First-principles data

Within rev-vdW-DF2, HfTaSe4 (space group P-3m1) (+3.6% shear strain between [11-20] and [0001]) is found to have a mean density of states in a window of roughly ±0.2 eV centred on E<sub>F</sub> of 0.398 states/eV per atom, a strain energy per atom of 1.517 meV per atom and a shear stress component of 0.577 GPa.